DFT results

| Formula | Space group | System | Functional | Result | observed |
|---|---|---|---|---|---|
| AlC3Ru9Zr2 | No. 47 | - | DFT-r2SCAN | V/N 13.2 Å³ per atom | - |
| Ru2Si2Sm | No. 139 | (105) face | DFT (LDA) | electron work function 3.96 eV | - |
| ScHBr2 | P63/mmc | neutral Sc vacancy, Sc-rich | DFT-r2SCAN | formation enthalpy 7.08 eV | - |
| CaLi2Mo6Se8 | No. 1 | - | DFT-HSE06 | calculated energy band gap 1.89 eV | - |
| NNa2Tc | No. 71 | - | DFT-r2SCAN | K_0 40 GPa | - |
| Hf3S12Sc4 | No. 12 | - | r2SCAN+rVV10 | E_f -1.99 eV per atom | - |
| BaMgO6PbTe | No. 216 | - | DFT-r2SCAN | E_ST (hole) 0.57 eV; depth of the hole polaron level 1.75 eV | - |
| iron(III) oxide (Fe2O3) | No. 44 | - | DFT-HSE06 | calculated minimum direct band gap 4.18 eV; mass density 3.29 g/cm³; formation energy with respect to competing phases 81 meV/atom | Fe2O3 (corundum, R-3c): smallest direct gap 2.58 eV (photoelectrochemical spectral response); Fe2O3 (hematite, R-3c): density 5.27 g/cm³ (initial density before shock) |